| Compound | Case | Functional | Remark | Result |
|---|---|---|---|---|
| HCl(a) + O(a) → OH(a) + Cl(a) on Rh(100) | - | harmonic transition-state theory on r²SCAN+rVV10//rev-vdW-DF2 | the same calculation in rev-vdW-DF2 missed its lab check on barriers; no saddle, as the path falls straight to the products; a reactant or product has no intact minimum | lg(k_rev/s⁻¹) at 300 °C, site-normalised, unit coverages -2.6 |
| ZnTe (space group F-43m) doped with 5.6×10²⁰ cm⁻³ Li occupying 3.12% of the Zn sublattice | periodic dopant array, charge state q = 0, cell fixed to the undoped r2SCAN+rVV10 lattice, no SOC | LAK on r²SCAN geometries | not checked against measurements | εv − εF for the undoped host with a jellium background at matched hole concentration 0.161 eV |